Simulation summary

formula; symmetry; system; functional; substitution energy [eV]
HfRu₂FeC; No. 10; substitutional Zr on the Hf site, 1 in 6; PET-OMat-S (machine-learned potential); 0.19
Mo3Ni; Pm-3n; Ta substituting for Mo, 1 in 24; r2SCAN; -0.22